Simulation summary

CaMgHfGe2 [Cmmm, no. 65], +1% (001) biaxial strain / DFT (PBEsol) / length of lattice vector a 9.883 Å / unit cell dimension b 10.39 Å / c-axis lattice parameter 3.999 Å / mass per unit volume 6.278 g/cm^3 / mean NN distance 2.726 Å / shortest Ca nearest-neighbour distance 2.920 Å